First-principles data

compound, space group, case, theory, remark, result
Ge2SSe, Pmc21, "sheet, 1 layer", DFT (LDA), -, EA 3.52 eV
Cd2KRbAs2, P-3m1, -, DFT-r2SCAN, -, ΔH_f -0.53 eV/atom
Ba2SeTe(100) slab, Pmmn, 11.9 Å film, BLYP, -, ionization energy 3.64 eV
MnSrF5, C2/c, -, DFT-PBEsol, not the ground state, highest spin moment of any atom 3.308 μ_B
Mo12PtSi3, Pmmm, "neutral Mo vacancy (site 3 of 5), 32-atom cell, from the pure elements", DFT-HSE06, doubtful: it includes the strain energy of another functional's geometry, formation energy E_f 3.27 eV
chalcopyrite CdSiAs2, -, "substitutional mercury on the cadmium site, 1 in 10", r²SCAN+D3(BJ)-ATM, -, substitutional energy 0.61 eV
Bi2Au3Na2Rb, R-3m, -, DFT-PBEsol, -, B_0 26 GPa
Sn2Si5Ge7, I-4m2, "Sb substituting for Ge (site 1 of 4), 1 in 14", DFT-HSE06, -, calculated widest gap in the density of states around E_F 0.404 eV; calculated ε(lowest unoccupied) − ε(highest occupied) 0.000 eV
RhHfSi, -, "slab model of the (100) surface, about 13 Å thick, with Zr for the outermost Hf", DFT-PBEsol, -, DOS within ~0.2 eV of E_F 0.663 states/eV per atom
Co2Ag2Cu, C2/m, "(001) surface, 5.5 Å film", DFT-HSE06, -, DOS within ~0.2 eV of E_F 0.303 states/eV per atom; degree of spin polarisation around E_F -3.09 %; highest spin moment of any atom 2.276 μ_B
Cr2Hf3N5(001) slab, I4/mmm, 10.9 Å film, DFT-HSE06, -, calculated E_gap 0.00 eV
Ga6P5Sb, Cm, -, MACE-MPA-0 (machine-learned potential), -, atomic volume 21.9 A^3/atom
Fe3Ge, Pm-3m, "substitutional silver on the germanium site, 12.5% Ag", DFT-r2SCAN, -, DOS within ~0.4 eV of E_F 0.507 states/eV per atom; degree of spin polarisation around E_F -11.65 %; total magnetic moment per cell 60.97 μ_B; highest spin moment of any atom 2.722 μ_B
Cu2YbLiP2, P-3m1, "neutral ytterbium vacancy, 24-atom cell, from the pure elements", DFT-HSE06, doubtful: it includes the strain energy of another functional's geometry, formation energy E_f 4.64 eV
AlPt2Mg(100) slab, I4/mmm, 6.1 Å film, r²SCAN+rVV10, -, DOS within ~0.2 eV of E_F 0.392 states/eV per atom
InAgSTe, Cc, -, PET-OMat-S+D3(BJ) (machine-learned potential), -, atomic volume 28.4 A^3/atom
cinnabar-type HgSe, P3221, "Re substituting for Hg, 1 in 12", DSH, -, total magnetic moment per cell 1 μ_B; highest spin moment of any atom 1.140 μ_B
Sn2Pb3S3Se2, Cm, "substitutional iodine on the selenium site (next to 6 Pb), 1 in 6", DFT (LDA), doubtful: it includes the strain energy of another functional's geometry, substitutional energy 0.33 eV
Y4Se3S, Pm-3m, "substitutional lanthanum on the yttrium site (next to 6 Se), 1 in 16", DFT-r2SCAN, -, unit-cell edge length a 5.730 Å; avg. dopant–NN distance (6 neighbors) 2.942 Å; relative variation of the volume per atom 1.316 %
Pt2NiCu5, R3m, -, DFT-PBEsol, -, net magnetization 0.08 Bohr magnetons per atom
CoTaZrSi2, I-4m2, -, DFT-PBEsol, -, DOS within ~0.2 eV of E_F 0.709 states/eV per atom; degree of spin polarisation around E_F -0.17 %; shear modulus (VRH average) 53.74 GPa; isotropic Young's modulus in the Voigt–Reuss–Hill (VRH) scheme 146.1 GPa; elastic stiffness coefficient c11 224.8 GPa; elastic stiffness coefficient c12 152.8 GPa
GaIn4AsSb4(100) slab, Imm2, 9.0 Å film, DFT (LDA), -, ionization energy 4.70 eV
Zn5AlSeTe5, Aem2, middle pair, DFT-HSE06, doubtful: it includes the strain energy of another functional's geometry, pair interaction energy (negative = attractive) 0.074 eV
Hg7ZnMg2S6Se4, C2, -, DFT-r2SCAN, -, "reciprocal of the direction-averaged inverse hole effective mass 0.175 m_e; E_mix (ref. MgZn4S3Se2 and MgHg4S3Se2, both I-4m2) -0.056 meV per atom"
Ni8N, Fm-3m, -, DFT-HSE06, doubtful: it includes the strain energy of another functional's geometry, ΔH_f 0.06 eV/atom
AlRu2Mo(110) slab, P4/mmm, 6.3 Å film, DFT-PBEsol, -, DOS within ~0.2 eV of E_F 0.885 states/eV per atom
Ga9Cu2Y3, C2/m, -, optPBE-vdW, -, DOS within ~0.4 eV of E_F 0.347 states/eV per atom
WMnAl2O8, Cmmm, -, HISS, -, reciprocal of the direction-averaged inverse hole effective mass 1.599 m_e; highest spin moment of any atom 2.770 μ_B
Al3NiPt2Ti2Hf, Amm2, -, PET-OMat-S (machine-learned potential), -, shear modulus (VRH average) 67.01 GPa; isotropic Young's modulus in the Voigt–Reuss–Hill (VRH) scheme 174.5 GPa; highest zone-center phonon frequency of the computed cell 327.8 cm⁻¹; Poisson's ratio (Voigt–Reuss–Hill average) 0.302; polycrystalline longitudinal elastic wave velocity v_l 5.038 km s⁻¹; v_t (polycrystal) 2.684 km s⁻¹
Ga4Ir5Ru(110) slab, P4/mmm, 8.0 Å film, r²SCAN+SOC, -, workfunction 4.95 eV
TiSrBa5O8, Immm, -, DFT-HSE06, -, mass density 5.410 g/cm³; avg. NN distance r_NN 2.346 Å; unit-cell edge length a 7.378 Å; length of lattice vector b 7.539 Å; c-axis length 10.49 Å; avg. distance from Sr to its 6 NNs 2.619 Å
Al2NiSr(11-20) slab, R3m, 4.2 Å film, vdW-DF3-opt1, -, workfunction 3.72 eV